Compound; System; Method; Remark; Result
reaction CH3OH* + O* → CH3O* + OH* on Ru(10-15) precovered with 8.9 O per nm²; 1.35 nm² cell; optB88-vdW//rev-vdW-DF2; "the same calculation in rev-vdW-DF2 missed its lab check on clean surfaces' barriers; the layer rearranges into a higher form than its reference, and a lower one may exist; the search may have missed a lower arrangement of the layer; the top lies below the separated reactants or products"; "transition-state energy relative to the separately adsorbed products 0.20 eV; coverage-induced shift of the transition-state energy from its clean-surface value, both relative to the gas phase 0.57 eV"
the reaction CH2CHCH* → CH2CCH* + H* on Al/Rh-terminated RhAl(110) precovered with 5.9 Al(CH3) per nm²; 1.01 nm² cell; r2SCAN+rVV10//rev-vdW-DF2; "the same calculation in rev-vdW-DF2 missed its lab check on clean surfaces' barriers; an adsorbed state may be short-lived; the barrier may be far too high, as the path may not begin at the reactant's lowest pose; the layer rearranges into a higher form than its reference, and a lower one may exist; only an estimate, as no saddle converged"; transition-state energy relative to the separately adsorbed products 1.05 eV